Calculated properties

Mg3AuAg2, (101) slab, film thickness ~9 Å, {310}-oriented with respect to the parent cubic axes, Cu in place of the outermost Ag / PBEsol / work function 3.70 eV
WPtAl (I-4m2), substitutional cadmium impurity at the aluminum site (next to 6 Pt and 6 W), 1 out of 8 / HSEsol / average DOS within approximately ±0.4 eV of the Fermi level 0.370 states/eV per atom
K4NaAt5 (R-3m) / PET-MAD-S 1.6 (machine-learned potential) / isotropic shear modulus μ (Hill approximation) 3.52 GPa / VRH-averaged elastic modulus E 9.50 GPa / c11 15.00 GPa / c12 6.92 GPa / c13 9.55 GPa / c33 13.73 GPa
CaPuO4 (R-3m), neutral vacancy on the oxygen sublattice (10-fold site), calculated in a cell of 24 atoms / PBEsol / mean radial shift ⟨Δr⟩ of the defect's first neighbours (negative if inward) -0.105 Å / largest host-atom relaxation distance 0.400 Å
NbSnS2Se2 (P-3m1), substitutional bismuth impurity at the tin site, 1 out of 4 / optB88-vdW / average DOS within approximately ±0.4 eV of the Fermi level 0.387 states/eV per atom
Zr6C2N (P-31m), substitutional niobium impurity at the zirconium site, 1 out of 18 / GAM (remark: doubtful: the cells may differ in a second way, such as a distortion that only some of them made, so their differences needn't come from the stated change) / average DOS within approximately ±0.4 eV of the Fermi level 0.756 states/eV per atom
TiPt7 (I4/mmm), (100) slab, thickness t = 7.8 Å / LDA / average DOS within approximately ±0.2 eV of the Fermi level 0.985 states/eV per atom
Nb8Sn (I4/mmm), (100) surface, 9.8 Å film / MS-B86bl (remark: doubtful: it includes the strain energy of another functional's geometry) / surface energy 2.61 J m-2
Y2CBr2 (R-3m), atomically thin sheet, 2-layer slab / HSE06+D3 / ionisation energy 6.20 eV
SrMgBiI (R-3m) / SevenNet-0+D3(BJ) (machine-learned potential) / wavenumber of the lowest-lying optical phonon at the Brillouin zone centre (negative if imaginary) 23.99 1/cm
Mg4Te3S (Cm) / PBEsol / polycrystalline P-wave velocity 3.961 km s⁻¹ / speed of sound (shear waves, polycrystal) 1.853 km s⁻¹ / elastic-constant Debye temperature TD 199.3 K
Hf2RuAu6 (C2/m), (001) slab, thickness t = 6.2 Å / MVS / work function 4.58 eV
Ti6Rh8NiPd (I4/mmm) / OFR2 (remark: doubtful: it includes the strain energy of another functional's geometry) / mixing energy relative to Ti3Rh4Pd and Ti3Rh4Ni in the P4/mmm structure -2.904 meV per atom
Au8Ag3In2 (Cmmm), neutral hydrogen interstitial, 26 atoms per supercell, pure elements as reference / HSE06 (remark: doubtful: it includes the strain energy of another functional's geometry) / formation energy 0.67 eV
Ga8AsSb7 (Amm2), neutral vacancy on the antimony sublattice (site 2 of 4), 32 atoms per supercell, pure elements as reference / r2SCAN / formation energy 3.11 eV
β-Ti3Au (Pm-3n), substitutional iron impurity at the titanium site, 1 out of 24 / r2SCAN (remark: doubtful: the cells may be in different spin or electronic states, so their differences needn't come from the stated change) / ΔE_sub 0.52 eV
CsLaPbF6 (P3) / r2SCAN / a-axis length 6.810 Å / lattice constant c 3.838 Å
Zr3GeO8 (I-42m) / DD-r²SCANH / calculated maximum bandgap in the neighbourhood of the Fermi energy 6.483 eV / calculated HOMO-LUMO energy gap ΔEHL 6.483 eV
Sr3Pt4Al4 (I-42m), substitutional germanium impurity at the aluminum site, 1 out of 12 / r²SCAN+SOC (remark: doubtful: it includes the strain energy of another functional's geometry) / ΔE_sub 0.30 eV
HfTiPt2Se8 (C2), atomically thin sheet, thickness 1 layer / r²SCAN+D3(BJ) / calculated VBM–CBM gap 0.97 eV
Na3GaI4 (I4/mmm), (100) surface, 6.4 Å film / WC / ionisation energy 4.99 eV
rock salt lead monotelluride, substitutional rhodium impurity at the lead site, 1 out of 16 / PBEsol / calculated HOMO-LUMO energy gap ΔEHL 0.000 eV
La2Pd3ZnGe4 (C222), substitutional copper impurity at the germanium site (site 2 of 3), 1 out of 12 / PBEsol / average DOS within approximately ±0.4 eV of the Fermi level 0.431 states/eV per atom
HfTe3 (hafnium tritelluride) (P2_1/m) / r²SCAN+rVV10 / average DOS within approximately ±0.4 eV of the Fermi level 0.277 states/eV per atom